Simulation summary

crystal, symmetry, functional, result
triclinic C15H8OCl4, P1, r²SCAN+rVV10, principal EFG component V_zz at the O site -17.1 ×10²¹ V/m²; η_Q(O) 0.17; magnitude of e²qQ/h at the O site 10.6 MHz; highest O NQR frequency 3.16 MHz
CdSnAsP, R3m, r²SCAN+rVV10, principal EFG component V_zz at the Cd site 15.1 ×10²¹ V/m²; η_Q(Cd) 0.00; principal EFG component V_zz at the Sn site -12.7 ×10²¹ V/m²; η_Q(Sn) 0.00; principal EFG component V_zz at the As site -12.0 ×10²¹ V/m²; η_Q(As) 0.00
orthorhombic KSmF4, Pnma, DFT-r2SCAN, principal EFG component V_zz at the K site 1.53 ×10²¹ V/m²; η_Q(K) 0.95; magnitude of e²qQ/h at the K site 2.23 MHz; highest K NQR frequency 1.27 MHz
monoclinic C6H6AgN3O4, P2_1/c, r²SCAN+rVV10, principal EFG component V_zz at the Ag site -16.1 ×10²¹ V/m²; η_Q(Ag) 0.16
hexagonal CuAl6Si2, P-62m, DFT-r2SCAN, principal EFG component V_zz at the Cu site -1.16 ×10²¹ V/m²; η_Q(Cu) 0.00; magnitude of e²qQ/h at the Cu site 6.19 MHz; highest Cu NQR frequency 3.10 MHz; principal EFG component V_zz at the Si site 0.77 ×10²¹ V/m²; η_Q(Si) 0.00
orthorhombic Ti3NiIr2GaAl2, Amm2, DFT-r2SCAN, principal EFG component V_zz at the Ni site 1.31 ×10²¹ V/m²; η_Q(Ni) 0.61; magnitude of e²qQ/h at the Ni site 5.13 MHz; highest Ni NQR frequency 2.72 MHz; principal EFG component V_zz at the Ga site 5.38 ×10²¹ V/m²; η_Q(Ga) 0.14
orthorhombic IrAg2Zn8, Immm, DFT-r2SCAN, principal EFG component V_zz at the Ag site 3.91 ×10²¹ V/m²; η_Q(Ag) 0.90
triclinic TlC4O2F2, P-1, DFT-r2SCAN, principal EFG component V_zz at the Tl site -6.95 ×10²¹ V/m²; η_Q(Tl) 0.89
orthorhombic Sc2GeSb, Cmcm, DFT-r2SCAN, principal EFG component V_zz at the Ge site -9.40 ×10²¹ V/m²; η_Q(Ge) 0.11; magnitude of e²qQ/h at the Ge site 44.6 MHz; highest Ge NQR frequency 7.42 MHz; principal EFG component V_zz at the Sb site 2.30 ×10²¹ V/m²; η_Q(Sb) 0.14
triclinic CdIn2Te2Se2, P1, r²SCAN+rVV10, principal EFG component V_zz at the Cd site -0.80 ×10²¹ V/m²; η_Q(Cd) 0.88
LaZrAsO, P4/nmm, DFT-r2SCAN, principal EFG component V_zz at the La site 8.09 ×10²¹ V/m²; η_Q(La) 0.00; magnitude of e²qQ/h at the La site 40.3 MHz; highest La NQR frequency 8.64 MHz; principal EFG component V_zz at the Zr site 7.13 ×10²¹ V/m²; η_Q(Zr) 0.00
monoclinic LaRhGe, P2_1/c, DFT-r2SCAN, principal EFG component V_zz at the Ge site 3.20 ×10²¹ V/m²; η_Q(Ge) 0.60; magnitude of e²qQ/h at the Ge site 15.1 MHz; highest Ge NQR frequency 2.45 MHz
orthorhombic Sr7CaMn2Fe6O24, Amm2, r²SCAN+U, principal EFG component V_zz at the Ca site -0.75 ×10²¹ V/m²; η_Q(Ca) 0.87; magnitude of e²qQ/h at the Ca site 0.742 MHz; highest Ca NQR frequency 0.146 MHz; principal EFG component V_zz at the Mn site 1.21 ×10²¹ V/m²; η_Q(Mn) 0.04
K2GaCl4F, P4/mmm, r²SCAN+rVV10, principal EFG component V_zz at the K site 0.178 ×10²¹ V/m²; η_Q(K) 0.37; magnitude of e²qQ/h at the K site 0.259 MHz; highest K NQR frequency 0.133 MHz; principal EFG component V_zz at the Ga site 4.31 ×10²¹ V/m²; η_Q(Ga) 0.00
monoclinic Sr2Ru2Ge2C, C2/m, DFT-r2SCAN, principal EFG component V_zz at the Sr site -1.37 ×10²¹ V/m²; η_Q(Sr) 0.76; magnitude of e²qQ/h at the Sr site 10.1 MHz; highest Sr NQR frequency 1.61 MHz; principal EFG component V_zz at the Ru site 2.24 ×10²¹ V/m²; η_Q(Ru) 0.86
orthorhombic Y2Ag3In, Fmmm, DFT-r2SCAN, principal EFG component V_zz at the In site 19.9 ×10²¹ V/m²; η_Q(In) 0.03; magnitude of e²qQ/h at the In site 372 MHz; highest In NQR frequency 61.9 MHz